Simulation summary

W (tungsten) (Im3̄m, #229), interstitial H at the 1/2⟨111⟩ edge dislocation, Burgers vector 1/2⟨111⟩, line along ⟨112⟩, glide plane (110), one defect per 7.7 Å of line by r2SCAN on PBEsol geometries (remark: this method missed its lab check) → binding energy to the dislocation (positive if they attract) 0.88 eV
SiC (silicon carbide) (P6₃mc, #186), Ti on Si's site at the Si core of the Frank partial of vacancy type, 4H polytype, Burgers vector 1/4[0001], line along ⟨11-20⟩, fault plane (0001), lowest core structure found, one defect per 12.3 Å of line by dielectric-dependent r2SCAN hybrid on r2SCAN geometries (remark: the same calculation in r2SCAN missed its lab check in Si; the clean core has a lower form, which was corrected for) → binding energy to the dislocation (positive if they attract, charge 0) 1.08 eV
Mo (molybdenum) (Im3̄m, #229), Sb on Mo's site at the 1/2⟨111⟩ 71° mixed dislocation, Burgers vector 1/2⟨111⟩, line along ⟨111⟩, glide plane (110), one defect per 8.1 Å of line by PBEsol (remark: the same calculation in r2SCAN missed its lab check in other metals) → binding energy to the dislocation (positive if they attract) 1.00 eV
Si (silicon) (Fd3̄m, #227), Sb on Si's site at the Lomer edge dislocation, Burgers vector 1/2⟨110⟩, line along ⟨110⟩, glide plane (001), core structure: 5/7 ring, one defect per 15.4 Å of line by r²SCAN (remark: this method missed its lab check; the crystal between the cell's cores is strongly sheared) → binding energy to the dislocation (positive if they attract, Fermi level 0.21 eV above the valence band) 0.60 eV, binding energy to the dislocation (positive if they attract, Fermi level 0.54 eV above the valence band) 0.67 eV
GaAs (gallium arsenide) (F4̄3m, #216), N on As's site at the As core of the Lomer edge dislocation, Burgers vector 1/2⟨110⟩, line along ⟨110⟩, glide plane (001), core structure: 5/7 ring, one defect per 16.0 Å of line by HSE06 on r2SCAN geometries (remark: the same calculation in r2SCAN missed its lab check in Si; the crystal between the cell's cores is strongly sheared) → binding energy to the dislocation (positive if they attract, charge 0) 1.80 eV
GaN (P63mc), interstitial Li at the threading screw (c-type) dislocation, Burgers vector [0001], line along [0001], lowest core structure found, one defect per 10.4 Å of line by r²SCAN (remark: this method missed its lab check in Si) → binding energy to the dislocation (positive if they attract, charge +1) 1.01 eV
Ir (iridium) (Fm3̄m, #225), Nb on Ir's site at the 1/2⟨110⟩ 60° dislocation, Burgers vector 1/2⟨110⟩, line along ⟨110⟩, glide plane (111), one defect per 8.1 Å of line by r2SCAN on PBEsol geometries (remark: this method missed its lab check in other metals) → binding energy to the dislocation (positive if they attract) 0.61 eV
Ta (Im-3m), Ge on Ta's site at the 1/2⟨111⟩ screw dislocation, Burgers vector 1/2⟨111⟩, line along ⟨111⟩, one defect per 8.5 Å of line by r2SCAN on PBEsol geometries (remark: this method missed its lab check) → binding energy to the dislocation (positive if they attract) 0.46 eV